Q: What does HSE06 hybrid DFT give for an interstitial sodium atom (Na<sub>i</sub>) in monoclinic hafnium dioxide?
A: The r<sub>min</sub>(Na–O), charge state q = +1 is 2.03 angstrom and the r<sub>min</sub>(Na–O), charge state q = 0 is 2.04 angstrom.

Q: What does LAK on r²SCAN geometries give for an O atom (bonded to 3 In; 3.09 Å from the defect) at interstitial H (charge +1; as a hydroxyl; nearest metals Ga at 2.5 Å, Zn at 2.6 Å, Zn at 2.7 Å, In at 2.7 Å and Zn at 3.1 Å) in amorphous InGaZnO4 (remark: such values missed their lab check; a learned potential made the glass)?
A: The ¹⁷O quadrupolar coupling constant C_Q is 4.04 MHz.

Q: What does HISS give for Pd on Si's site in α-quartz SiO2 (space group P3221) (net spin 2 μB at charge 0 and 1 μB at charge -1, in a metastable form at charge 0) (remark: a lower state was found; such barriers missed their lab check, and real ones can be far lower)?
A: The classical hole capture barrier at charge -1 from the configuration coordinate diagram is 1.34 eV and the non-radiative hole-capture barrier by Marcus theory, starting from charge state -1 is 0.91 eV.

Task: estimate the r²SCAN+rVV10 result for a surface Ru atom (bonded to O and 9 Ru, and to O of the adsorbate; 1.1 Å below the adsorbate-free surface's top heavy atom; one of 2 alike) beside intact adsorbed HCHO on Ru(0001), with a quarter layer of O in hcp hollows (2×2) (coverage 0.99 per nm²).
Answer: Ru-O bond distance 2.03 angstrom, smallest bond length d(Ru–Ru) 2.55 angstrom, longest Ru–Ru bond length 2.87 angstrom and length of the Ru-O bond to the adsorbed species 2.11 angstrom

Task: estimate the DD-r²SCAN + one-dimensional multiphonon theory with HSE06 coupling result for a pair made of a gold substitutional and a carbon substitutional (Au<sub>Si</sub>–C<sub>Si</sub>) in elemental silicon (Si) (overall spin moment 1 μB when the defect charge is 0, 2 μB when it is -1) (remark: the spin is unsure; other routes probably dominate; such values missed their lab check badly, and real capture can be far faster).
Answer: direct nonradiative multiphonon electron capture cross section at room temperature, initial charge state 0 4.8e-23 cm²